Computed values

| compound | symmetry | case | method | remark | result |
|---|---|---|---|---|---|
| Ca3Zn | No. 123 | - | DFT-r2SCAN | - | near-Fermi-level density of states (DOS, window half-width ≈ 0.4 eV) 0.853 states/eV per atom |
| NbSeS | No. 160 | SL with (m, n) = (1, 1) | DFT (LDA) | - | near-Fermi-level density of states (DOS, window half-width ≈ 0.4 eV) 0.710 states/eV per atom |
| epsilon-titanium(II) oxide | - | - | DFT-r2SCAN | - | near-Fermi-level density of states (DOS, window half-width ≈ 0.4 eV) 0.194 states/eV per atom |
| Ti2Al2N | No. 166 | - | mBEEF | - | near-Fermi-level density of states (DOS, window half-width ≈ 0.4 eV) 0.487 states/eV per atom |
| SnBiSe3 | No. 11 | - | rSCAN | - | near-Fermi-level density of states (DOS, window half-width ≈ 0.4 eV) 0.388 states/eV per atom |
| MgZrCo4 | F-43m | - | HISS | doubtful: the run may have ended in a false, metastable or unconverged electronic or spin state | near-Fermi-level density of states (DOS, window half-width ≈ 0.4 eV) 0.486 states/eV per atom; spin polarisation of the electronic states near the Fermi level -42.96 %; highest spin moment of any atom 1.455 Bohr magnetons |
| VW2Si3C6 | No. 156 | - | DFT (LDA) | - | near-Fermi-level density of states (DOS, window half-width ≈ 0.4 eV) 0.420 states/eV per atom |
| VWIr4 | No. 13 | SL with (m, n) = (2, 2) | r2SCAN+D3(BJ) | - | near-Fermi-level density of states (DOS, window half-width ≈ 0.4 eV) 0.849 states/eV per atom |
| LaRhBC | No. 129 | - | TM | - | near-Fermi-level density of states (DOS, window half-width ≈ 0.4 eV) 0.636 states/eV per atom |
| MoCoRhAl3 | Pmma | 2 + 2 superlattice | DFT-r2SCAN | doubtful: a reported test of magnetic order or of stability may not show what is said of it | near-Fermi-level density of states (DOS, window half-width ≈ 0.4 eV) 0.519 states/eV per atom |
| Y3ZnN | No. 123 | - | DFT-HSE06 | - | near-Fermi-level density of states (DOS, window half-width ≈ 0.4 eV) 0.601 states/eV per atom |
| Nb2V2CrMoAl2 | Pm | 1 + 1 superlattice | DFT-r2SCAN | doubtful: the average over energy may be far from the value at the Fermi level itself, and can even change the other way | near-Fermi-level density of states (DOS, window half-width ≈ 0.4 eV) 0.929 states/eV per atom |
| LaRuIrAsSi | No. 99 | SL with (m, n) = (1, 1) | DFT-r2SCAN | - | near-Fermi-level density of states (DOS, window half-width ≈ 0.4 eV) 0.438 states/eV per atom |
| LuScMn2Ru2Si2Ge2 | No. 21 | SL with (m, n) = (1, 1) | DFT-HSE06 | - | near-Fermi-level density of states (DOS, window half-width ≈ 0.4 eV) 0.293 states/eV per atom; spin polarisation of the electronic states near the Fermi level 4.44 %; highest spin moment of any atom 3.644 Bohr magnetons |
| Ag2BiSb | No. 51 | SL with (m, n) = (1, 1) | DFT-r2SCAN | - | near-Fermi-level density of states (DOS, window half-width ≈ 0.4 eV) 0.409 states/eV per atom |
| CaTiSb2 | R-3m | - | WC | - | near-Fermi-level density of states (DOS, window half-width ≈ 0.4 eV) 0.512 states/eV per atom |